Simulation summary

Within DFT (r2SCAN), Y3Zn3Al in C2/m is found to have an interband ε2 at 0.5 eV of 94, an interband ε2 at 0.75 eV of 55, an interband ε2 at 1 eV of 38, an interband ε2 at 1.25 eV of 26, an interband ε2 at 1.5 eV of 20 and an interband ε2 at 2 eV of 12.